Calculated properties

ZnV2O6 (Amm2), +2% biaxial strain in the (001) plane, other dimensions held / r2SCAN / E_strained − E_unstrained 7.680 meV atom⁻¹ / average in-plane normal stress (+ tensile, − compressive) 3.991 GPa
tetragonal AgZnVO4 (I-4), +1.6% biaxial strain in the (100) plane, other dimensions held / LDA / calculated VBM–CBM gap 1.95 eV
orthorhombic CsAg2Cl3 (Immm) / r2SCAN (remark: without LO-TO splitting) / highest phonon wavenumber at q = 0 (without LO–TO splitting) 221 cm-1
MgGa2S4 (Cmcm) / PBEsol / Voigt–Reuss–Hill shear modulus 36.36 GPa / aggregate Young's modulus Y (VRH) 95.55 GPa / Poisson's ratio ν_H in the Hill approximation 0.314 / longitudinal sound velocity v_l (polycrystalline) 5.798 km s⁻¹ / polycrystalline shear wave velocity 3.019 km s⁻¹ / Debye temperature from elastic constants 388.4 K
2H-carborundum (P6_3mc), +0.8% uniaxial strain along [1-100] / HSE06 / calculated VBM–CBM gap 3.24 eV; vs measured: unstrained SiC (2H, P63mc): band gap = 3.3 eV (298 K, indirect, approximate)
tetragonal TaVCu6Zn4 (I4/mmm), +3.6% shear strain between [110] and [001] / PBEsol (remark: without LO-TO splitting) / highest phonon wavenumber at q = 0 (without LO–TO splitting) 283 cm-1
rhombohedral Ni3AgAu2In6 (R-3) / r²SCAN+SOC / mean atomic volume 19.6 Å³/atom
BaAg2S2 (P-3m1) / r2SCAN / formation energy from the elements -1.07 eV/atom
tetragonal Lu2PdAg (P4/mmm), +0.5% uniaxial strain along [110] / PBEsol / E_strained − E_unstrained 0.147 meV atom⁻¹ / applied uniaxial stress (σ > 0 for tension) 0.514 GPa
In3GaSb4Se4 (Cm) / HSE06+D3(BJ) / calculated VBM–CBM gap 1.37 eV
rhombohedral lithium indate (LiInO2) (R-3m) / PBEsol / frequency of the lowest Γ-point optical mode (negative values denote imaginary frequencies) 111.4 cm-1 / average high-frequency dielectric constant 4.153 / orientationally averaged refractive index in the long-wavelength limit 2.038 / birefringence Δn (n_e − n_o) -0.180
tetragonal Sn5S4Se (I4/mmm) / PET-OMAD-S (machine-learned potential) / mean atomic volume 24.2 Å³/atom
tetragonal TiGeO4 (I4_1/a) / HSE06+BSE / binding energy of the first direct exciton 0.440 eV / optical gap (lowest bright exciton) 3.878 eV / refractive index at 589 nm including excitonic effects 2.515
rhombohedral PbZn3Se2Te2 (R3m), on the lattice of HgZn3Se2Te2 / PBEsol (remark: without LO-TO splitting) / highest phonon wavenumber at q = 0 (without LO–TO splitting) 227 cm-1
tetragonal ZrAu4 (I4/m) / PET-OMAD-S (machine-learned potential) / highest phonon frequency at q = 0 for the cell used in the calculation 180.0 cm-1
tetragonal SrIr2As2 (I4/mmm) / r2SCAN (remark: without LO-TO splitting) / highest phonon wavenumber at q = 0 (without LO–TO splitting) 267 cm-1